Simulation summary

According to HSE06, Ba2YO3F (space group P4/nmm) has an effective mass of electrons of 0.69 mₑ.